DFT results

4H-carborundum, B-Al pair (B_Si–Al_Si), 4H polytype, charge -1, spin 1/2, on the hexagonal site of Si and the quasi-cubic site of Si, about Cs symmetry, nucleus: C with 4 Si at 1.88 to 1.90 Å, 2.94 Å from the atom with the most spin, mean of 2 alike by DD-PBE0 on HSE06 geometries -> isotropic ¹³C hyperfine coupling constant 13.9 MHz, dipolar ¹³C hyperfine coupling constant T (A∥ = a_iso + 2T) 5.29 MHz, atomic spin population (Voronoi partitioning) 0.047 electrons